Simulation summary

The band of the C-O stretch of O bonded to C and Hf (mixed with the rock of CH3 bonded to C; the higher in wavenumber of 2 such; one mode per cell) at the reacting site after the step O-HfCl3* + iPrOH → O-HfCl2(OiPr)* + HCl (earlier: HfCl4 binds at O-H and loses Cl as HCl) on α-cristobalite SiO2(101) with 4.9 single silanols per nm² (1.6 nm² cell) was studied in r²SCAN+rVV10 (remark: not checked against measurements; the product may have lower forms), where its infrared intensity (per cell, field normal to the surface) equals 7.3 km/mol.